Calculated properties

[PBEsol ΔSCF on r2SCAN+rVV10 geometries] bare Ge(100) p(2×2) surface with tilted dimers, surface Ge atom (bonded to 3 Ge, and to C of the adsorbate; 0.5 Å below the adsorbate-free surface's top heavy atom) beside intact adsorbed Pt(MeCp)Me3, coverage 0.78 per nm² (remark: its lab check passed, but had no case like this; partly dissociated, with a bond stretched by over 18%; a 3p hole stands in for the 3d one; at best metastable, as a reacted form is lower): BE(Ge 3d5/2) relative to E_vac of the surface prior to adsorption (single-line experimental calibration) = 33.91 eV, Ge 3d5/2 binding energy shift relative to the substrate peak = 0.08 eV